RbPN2 (#227)
functional: AFQMC
cohesion energy: 4.091 eV atom⁻¹

LaMgNi2Ga2 (#164), at 6 GPa
functional: DFT (r2SCAN)
remark: without LO-TO splitting
highest Γ-point phonon frequency: 332 cm⁻¹

Cs2K2Mg4SbAs3 (#107), -1.5% biaxial strain in the (001) plane
functional: hybrid DFT (HSE06)
out-of-plane strain ε⊥ for the (001) orientation: 1.696 %

Cu2CdSnTe2S2 (#42)
functional: DFT-PBEsol
Voigt–Reuss–Hill shear modulus: 20.69 GPa
Hill-averaged Young's modulus: 55.67 GPa
highest zone-center phonon frequency of the computed cell: 286.1 cm⁻¹
mixing enthalpy with respect to I-42m Cu2CdSnTe4 and I-42m Cu2CdSnS4: 43.98 meV atom⁻¹
νH: 0.346
polycrystalline longitudinal elastic wave velocity vl: 3.931 km/s

Co3CdN (#221)
functional: M06-SX
calculated energy gap: 0.0 eV

discandium carbide (#164), -0.5% biaxial strain in the (0001) plane
functional: hybrid DFT (HSE06)
volume: 18 Å3/atom

Al3In5 (#38)
functional: mBEEF
formation energy per atom: 0.2 eV atom⁻¹

Sn5Si2C (#35)
functional: HSEsol
calculated energy gap: 0.0 eV

ZnTlAlSe3Te (#1)
functional: r2SCAN+rVV10
calculated energy gap: 0.8 eV

HfV2Al4 (#139), on the lattice of HfV2Ga4
functional: rSCAN
N(E) within ~0.2 eV of EF: 0.424 states/eV per atom

Ta2VSi2 (#127)
functional: r2SCAN+SOC
volume: 15 Å3/atom

La2Y2O4TeSe (Amm2), +1% biaxial strain in the (001) plane
functional: DFT-PBEsol
E_strained − E_unstrained: 2.253 meV atom⁻¹
mean in-plane stress σ∥ (positive = tensile): 1.835 GPa

HfZr2SiO8 (#121)
functional: DFT (LDA)
conduction-band effective mass: 1.48 m₀

AgCu2AsTe4 (#121), -1.6% biaxial strain in the (001) plane
functional: hybrid DFT (HSE06)
remark: doubtful
calculated lowest direct band-gap energy E_dir: 0.221 eV

CaZrCo2 (#123)
functional: PBEsol+SOC
calculated energy gap: 0.0 eV

CuAu2AsSe4 (#121)
functional: DFT-PBEsol
N(E) within ~0.4 eV of EF: 0.507 states/eV per atom
Voigt–Reuss–Hill shear modulus: 12.28 GPa
Hill-averaged Young's modulus: 34.81 GPa
C11: 78.37 GPa
C12: 60.30 GPa
C13: 67.32 GPa

Ba6Cu2AuBi3 (#71)
functional: hybrid DFT (HSE06)
volume: 37 Å3/atom

RaPbSO6 (#149)
functional: hybrid DFT (HSE06)
calculated lowest direct band-gap energy E_dir: 2.895 eV

ScTiCu4GeAl (P4/mmm)
functional: rMS-RPBEl
formation energy per atom: -0.3 eV atom⁻¹

InGa3TiSb5 (#160)
functional: TASK
magnetization M: 0.1 μB per atom

BaCa3H4N4 (#107)
functional: DFT (r2SCAN)
volume: 13 Å3/atom

Ti4AgC2Sb (#187)
functional: vdW-DF2
volume: 16 Å3/atom

Mo2B3 (#44)
functional: DFT (r2SCAN)
room-temperature resistivity: 18 μΩ·cm

SrCa3O4 (#215)
functional: DFT-PBEsol
polycrystalline transverse sound velocity: 2.413 km/s
ΘD (elastic): 308.4 K